Computed values

Formula	System	Theory	Remark	¹⁷O quadrupolar coupling constant C_Q [MHz]
amorphous InGaZnO₄	O atom (bonded to 1 In, 1 Ga and 2 Zn; 3.23 Å from the defect) at an O vacancy (charge 0; the missing O was bonded to 1 In and 2 Zn; nearest metals Zn at 1.9 Å, In at 1.9 Å, Zn at 2.3 Å, Ga at 2.8 Å and Ga at 3.0 Å)	HSE06 on r2SCAN geometries	such values missed their lab check; a learned potential made the glass	3.94